compound  space group  theory  mean atomic volume [Å^3/atom]
InGa3Al2P6  P-4m2  PET-OMat-S (machine-learned potential)  21.7